Calculated properties

1. rhombohedral Zr₅Al₂C₃ [R-3m], neutral Al antisite on the Zr site (AlZr) (site 2 of 3), vs. pure elements, 30 atoms/cell: DFT-PBEsol ΔEf 2.14 eV
2. tetragonal ZrTaC₂ [P4/mmm], neutral Ta antisite on the Zr site (TaZr), vs. pure elements, 32 atoms/cell: MACE-MPA-0 (machine-learned potential) ΔEf 0.31 eV
3. rocksalt barium sulfide, neutral O interstitial (Oᵢ), supercell of 32 atoms, under sulfur-rich conditions: MS2 (remark: doubtful: it includes the strain energy of another functional's geometry) ΔEf -1.25 eV
4. trigonal LiTi₃S₆ [P-3m1], neutral missing Li atom (VLi), vs. pure elements, 40 atoms/cell: PBE+D3(BJ) ΔEf 2.05 eV
5. SnGeSi8 [R3m], neutral Si vacancy (site 8 of 8), 30-atom cell, from the pure elements: DFT (LDA) (remark: doubtful: it includes the strain energy of another functional's geometry) ΔEf 2.97 eV
6. Ba2PCl [R-3m], neutral Cl-on-P antisite, 28-atom cell, from the pure elements: PBEsol+D3 (remark: doubtful: it includes the strain energy of another functional's geometry) ΔEf -1.20 eV
7. monoclinic W₃S₄Se₂ [Cm], neutral missing S atom (VS) (site 3 of 4), vs. pure elements, 27 atoms/cell: DFT-r2SCAN (remark: doubtful: it includes the strain energy of another functional's geometry) ΔEf 3.30 eV
8. monoclinic ordered Ga₀.₅Al₀.₅B₂N₃ [Cm], neutral missing N atom (VN) (site 6 of 6), vs. pure elements, 36 atoms/cell: DFT-PBE (remark: doubtful) ΔEf 4.72 eV
9. InAl3Sb4 [Pmm2], neutral In-on-Al antisite (site 2 of 2), 32-atom cell, from the pure elements: MACE-MPA-0 (machine-learned potential) ΔEf 0.14 eV
10. InGaAl2N4 [I-4], neutral In vacancy, 32-atom cell, from the pure elements: PET-OMat-S (machine-learned potential) ΔEf 5.26 eV
11. monoclinic ordered Sn₀.₂₅Ge₀.₁₂₅Si₀.₆₂₅ [Cm], neutral missing Si atom (VSi) (site 3 of 3), vs. pure elements, 32 atoms/cell: PW91 (remark: doubtful: it includes the strain energy of another functional's geometry) ΔEf 1.78 eV
12. ZrN [P63/mmc], neutral Zr vacancy, 36-atom cell, N-rich: DFT-PBEsol ΔEf 0.82 eV
13. 6R-CaSi2 [R-3m], neutral C interstitial, 24-atom cell, Ca-rich: DFT-PBEsol ΔEf 2.55 eV
14. Au2P3 [C2/m], neutral P vacancy (3-fold site), 30-atom cell, Au-rich: LAK (remark: doubtful: it includes the strain energy of another functional's geometry) ΔEf 1.57 eV
15. monoclinic ordered Sn₀.₁Ge₀.₂Si₀.₇ [Cm], neutral F interstitial (Fᵢ), vs. pure elements, 30 atoms/cell: DFT-PBE ΔEf -1.79 eV
16. Sr2GaVO6 [Fm-3m], neutral Ga-on-V antisite, 40-atom cell, from the pure elements: DFT (LDA) (remark: doubtful: it includes the strain energy of another functional's geometry) ΔEf 5.17 eV
17. trigonal MgAl₂ [P-3m1], neutral Mg interstitial (Mgᵢ), supercell of 24 atoms, under aluminum-rich conditions: revPBE (remark: doubtful: it includes the strain energy of another functional's geometry) ΔEf 3.59 eV
18. monoclinic Ga₂AlBN₄ [Pm], neutral missing B atom (VB), vs. pure elements, 32 atoms/cell: LAK (remark: doubtful: it includes the strain energy of another functional's geometry) ΔEf 6.40 eV
19. monoclinic ordered Cd₀.₅Mg₀.₂₅Zn₀.₂₅S₀.₇₅Te₀.₂₅ [Pm], neutral Cd antisite on the Zn site (CdZn), vs. pure elements, 32 atoms/cell: r2SCAN+D4 (remark: doubtful: it includes the strain energy of another functional's geometry) ΔEf 0.34 eV
20. hexagonal ordered Ge₀.₇₅Si₀.₂₅ [P-6m2], neutral missing Si atom (VSi), supercell of 32 atoms, under germanium-rich conditions: DFT-PBEsol ΔEf 2.41 eV
21. trigonal TiSnS₃Se [P3m1], neutral Se antisite on the Sn site (SeSn), vs. pure elements, 24 atoms/cell: PBE+D3(BJ) ΔEf 1.55 eV
22. cubic indium nitride [F-43m], neutral Cu interstitial (Cuᵢ), supercell of 32 atoms, under indium-rich conditions: DFT-PBEsol (remark: doubtful) ΔEf 2.31 eV
23. GeSb₂S₂Te₂, neutral S antisite on the Te site (STe) (next to 3 Sb) in a sheet, vs. pure elements, 28 atoms/cell: PBE+D3(BJ) ΔEf -0.33 eV
24. In₅GaSe₆, neutral missing In atom (VIn) (site 4 of 5) in a sheet, vs. pure elements, 36 atoms/cell: r2SCAN+rVV10 (remark: doubtful: it includes the strain energy of another functional's geometry) ΔEf 2.75 eV